Relaxed structures from a DFT study of the reaction SiH2Cl2* → SiHCl2* + H* on Si-terminated tetragonal WSi2(112) precovered with 6.4 Br per nm²

They can include metastable forms and reference structures, such as a clean host or a free molecule. Learned potentials proposed many of the starting structures, and made any amorphous part.

A slab (Br8Si60W24), relaxed in rev-vdW-DF2 with the first 48 atoms held:
92
Lattice="12.8777 0 0 -3.2607 9.6582 0 0 0 27.5" pbc="T T F"
Si 3.079 3.092 6
Si 9.518 3.092 6
Si -0.154 6.311 6
Si 6.285 6.311 6
Si 3.051 9.531 6
Si 9.49 9.531 6
Si 5.51 2.3 6.67
Si 11.949 2.3 6.67
Si 2.276 5.519 6.67
Si 8.715 5.519 6.67
Si -0.957 8.739 6.67
Si 5.482 8.739 6.67
W 1.479 1.485 7.322
W 7.918 1.485 7.322
W 4.685 4.705 7.322
W 11.124 4.705 7.322
W 1.451 7.924 7.322
W 7.89 7.924 7.322
Si 3.887 0.671 7.973
Si 10.326 0.671 7.973
Si 0.654 3.89 7.973
Si 7.093 3.89 7.973
Si 3.86 7.109 7.973
Si 10.299 7.109 7.973
Si 3.085 3.098 8.643
Si 9.524 3.098 8.643
Si -0.148 6.317 8.643
Si 6.29 6.317 8.643
Si 3.057 9.537 8.643
Si 9.496 9.537 8.643
W 5.493 2.283 9.294
W 11.932 2.283 9.294
W 2.26 5.503 9.294
W 8.699 5.503 9.294
W -0.973 8.722 9.294
W 5.465 8.722 9.294
Si 1.462 1.468 9.946
Si 7.901 1.468 9.946
Si 4.668 4.688 9.946
Si 11.107 4.688 9.946
Si 1.435 7.907 9.946
Si 7.874 7.907 9.946
Si 3.893 0.676 10.616
Si 10.332 0.676 10.616
Si 0.66 3.896 10.616
Si 7.099 3.896 10.616
Si 3.866 7.115 10.616
Si 10.304 7.115 10.616
W -0.16 6.306 11.248
W 3.082 3.082 11.265
W 9.538 3.074 11.3
W 6.274 6.315 11.252
W 3.029 9.531 11.282
W 9.486 9.536 11.266
Si 5.503 2.29 11.872
Si 2.224 5.524 11.902
Si 8.721 5.498 11.882
Si 5.465 8.729 11.867
Si -1.048 8.778 11.891
Si 11.955 2.254 12.074
Si 1.495 1.515 12.627
Si 7.861 7.885 12.559
Si 11.162 4.708 12.662
Si 1.496 7.859 12.699
Si 7.917 1.474 12.755
Si 4.677 4.688 12.767
W 7.103 3.901 13.12
W 10.351 0.604 13.229
W 3.921 0.738 13.24
W 0.723 3.96 13.218
W 3.891 7.129 13.182
W 10.279 7.112 13.162
Si 3.115 3.071 13.819
Si 6.261 6.27 13.846
Si 9.434 3.248 13.864
Si 3.041 9.529 13.866
Si -0.455 8.173 14.12
Si 9.081 9.009 14.331
Si 5.42 8.78 14.354
Si 5.711 2.33 14.494
Si 2.599 5.386 14.51
Si 8.559 5.715 14.541
Si -0.498 5.879 14.46
Si 10.862 1.942 15.211
Br 0.159 2.791 15.588
Br 3.226 0.042 15.847
Br 9.251 9.027 16.631
Br -0.918 5.886 16.707
Br 5.686 2.353 16.756
Br 2.793 5.299 16.762
Br 8.281 5.467 16.774
Br 9.952 1.979 17.244
